AgCa2Si (Imma, No. 74) by r²SCAN -> volume 25.1 Å³/atom
CaPd3 (I4/mmm) by r²SCAN -> theoretical density 8.71 g/cm³, formation energy ΔE_cp relative to the most competing phases 64 meV atom⁻¹, atomisation energy per atom 4.10 eV per atom, density of states at the Fermi level 0.65 per eV per atom
Hf2Bi (I4/mmm) by r²SCAN+rVV10 -> maximum atomic magnetic moment μ_max 0.13 Bohr magnetons, μ_0M 0.07 T, abs((N_↑ − N_↓)/(N_↑ + N_↓)) at E_F 20 %, energy gain of the FM state over the most stable alternative spin configuration 3 meV per magnetic atom
YTeCl (Pmmn) by vdW-DF-cx -> calculated band gap 1.09 eV
silicon–germanium with 35% germanium content, grown at 800 °C and doped with boron to 10^20 atoms/cm³ by VASP (PBEsol with hybrid band edges) -> decimal logarithm of the hole number density per cubic centimetre 20.00, log₁₀ solid solubility (cm⁻³) 19.07, μ − μ_sat 0.407 eV
PrCo4B4 (P42/n) by r²SCAN (remark: 4f moments left out; the magnetic order is undecided) -> net magnetic moment μ 0.00 Bohr magnetons per atom
CN4Th2 (P-3m1, No. 164) by r²SCAN -> theoretical density 7.70 g/cm³, atomisation energy per atom 6.99 eV per atom
H2N–Si–Si–CH3 surface dimer under +0.5% strain by r²SCAN ΔSCF with a full core hole -> ΔBE(N 1s) 0.03 eV, 2p core-level shift (CLS) of the left silicon atom 0.56 eV, Si 2p XPS shift of the right-hand atom 0.24 eV